DFT results

SnAlHf6 (space group P4/mmm, no. 123)
functional: r2SCAN
cell volume per atom: 20.8 Å^3/atom